Calculated properties

We ran r²SCAN+rVV10 on a free-standing (001) slab of monoclinic (P21/c) ZrO2 with 6 cation layers (2×1 cell, bare, 1 Be_Zr + 1 V_O per 54 Å² cell, dopants in the second cation layer) (remark: not checked against measurements) and found that its mean doping-induced bond-vector change in cation layer 1 from the dopant-side face is 0.43 angstrom, its mean doping-induced bond-vector change in cation layer 2 from the dopant-side face is 0.81 angstrom, its mean doping-induced bond-vector change in cation layer 3 from the dopant-side face is 0.22 angstrom, its mean doping-induced bond-vector change in cation layer 4 from the dopant-side face is 0.07 angstrom, its mean doping-induced bond-vector change in cation layer 5 from the dopant-side face is 0.04 angstrom and its mean doping-induced bond-vector change in cation layer 6 from the dopant-side face is 0.02 angstrom.